Calculated properties

1. Si0.5Ge0.5(100)-(2×1), with one H on each dimer atom, then modified (added HF: 3.3 per nm²), recoil ejection of F from the surface, kick along the outward normal to the F atom, which has 1 F-Si bond to the surface and is outermost, 1.22 nm² cell at 0 K, one trajectory after a recoil of 8.195 eV: r²SCAN molecular dynamics kinetic energy of the F along the normal (at 6.14 fs) 6.45 eV, kinetic energy of the F along the normal (at 13.36 fs) 4.30 eV, kinetic energy of the F along the normal (at 22.06 fs) 2.75 eV, kinetic energy of the F along the normal (at 31.06 fs) 1.88 eV, kinetic energy of the F along the normal (at 44.56 fs) 1.25 eV, kinetic energy of the F along the normal (at 59.56 fs) 0.93 eV